Pr1 Sb1 Te1 (space group P4/nmm), gap: HSE06, wavelength: 365, period: 100, width: 30, height: 150; PBEsol, with independent particles; film refractive index at 365 nm 3.05; thin-film extinction coefficient (k) at λ = 365 nm 2.37
Fe3 Ge2 Zr1 (space group P2<sub>1</sub>/m), gap: HSE06, wavelength: 365, period: 100, width: 30, height: 150; r2SCAN, with independent particles; film refractive index at 365 nm 2.62; thin-film extinction coefficient (k) at λ = 365 nm 2.33